Within HSE06, P on N's site in β-Si3N4 [P63/m] (on the N site with 3 Si neighbours at a mean 1.73 Å, net spin 1 μB at charge +1 and 0 μB at charge 0, in a metastable form at charge 0) (remark: one charge is never the lowest (negative U); such energies were too low in their lab check) is found to have a vertical emission energy if radiative (electron capture at charge +1) of 2.97 eV, a vertical photoionization energy (electron release from charge 0) of 4.52 eV, a vertical emission energy if radiative (hole capture at charge 0) of 1.25 eV and a vertical photoionization energy (hole release from charge +1) of 2.80 eV.
B on Si's site next to a vacancy of Si in diamond cubic Si [Fd-3m] (net spin 0 μB at charge +1 and 1 μB at charge 0) was studied in r²SCAN (remark: such energies were too low in their lab check), where its vertical emission energy if radiative (electron capture at charge +1) equals 0.55 eV and its vertical photoionization energy (hole release from charge +1) equals 0.22 eV.
Within DD-r²SCAN, an O vacancy complexed with Hf-site La in monoclinic hafnium dioxide [P2_1/c] (O site with 3 Hf ligands, mean bond length 2.08 Å, net spin moment 1 μB when the charge is 0 and 0 μB when it is -1) (remark: the host also self-traps holes; such values missed their lab check) is found to have a vertical emission energy if radiative (hole capture at charge -1) of 4.14 eV and a vertical photoionization energy (hole release from charge 0) of 6.05 eV.
Zr-site Os in baddeleyite (zirconium oxide) (total magnetic moment 1 μB for q = -3 and 0 μB for q = -4, metastable configuration at q = -4) was studied in r²SCAN (remark: one charge is never the lowest (negative U); it has rearranged away from the named sites; one charge would lose its carrier to a band; the host also self-traps holes; such energies were too low in their lab check), where its vertical emission energy if radiative (hole capture at charge -4) equals 3.51 eV.
Within DD-r²SCAN, P-site O in GaP (gallium monophosphide) (net spin moment: 1 μB for charge 0, 0 μB for charge -1) (remark: such values missed their lab check) is found to have a vertical emission energy if radiative (electron capture at charge 0) of 0.37 eV, a vertical photoionization energy (electron release from charge -1) of 1.90 eV, a vertical emission energy if radiative (hole capture at charge -1) of 0.45 eV and a vertical photoionization energy (hole release from charge 0) of 1.98 eV.
Within HISS, an O vacancy in beta-gallia [C2/m] (O site in a shell of 3 Ga, mean radius 1.91 Å, charge states +1 and 0 with net moments of 1 μB and 0 μB respectively, the 0 state being metastable) (remark: one charge is never the lowest (negative U); the host also self-traps holes; such values missed their lab check) is found to have a vertical emission energy if radiative (hole capture at charge 0) of 2.05 eV and a vertical photoionization energy (hole release from charge +1) of 4.94 eV.
Within r²SCAN, a Ga vacancy in GaN (gallium mononitride) (net spin moment: 3 μB for charge 0, 2 μB for charge -1) (remark: the spin is unsure; such energies were too low in their lab check) is found to have a vertical emission energy if radiative (electron capture at charge 0) of 1.01 eV, a vertical photoionization energy (electron release from charge -1) of 1.74 eV, a vertical emission energy if radiative (hole capture at charge -1) of 0.62 eV and a vertical photoionization energy (hole release from charge 0) of 1.35 eV.
Interstitial Mo in 4H-carborundum [P6_3mc] (net spin moment: 2 μB for charge +2, 1 μB for charge +1) was studied in HSE06 (remark: the spin is unsure; such energies were too low in their lab check), where its vertical emission energy if radiative (electron capture at charge +2) equals 1.96 eV, its vertical photoionization energy (electron release from charge +1) equals 2.56 eV, its vertical emission energy if radiative (hole capture at charge +1) equals 0.58 eV and its vertical photoionization energy (hole release from charge +2) equals 1.18 eV.